Calculated properties

- the gas-phase dissociative electron attachment e⁻ + SnCl3Br → SnCl3⁻ + Br: ωB97M-V//ωB97X-D3(BJ) (remark: not checked against measurements) thermochemical threshold at 0 K -1.14 eV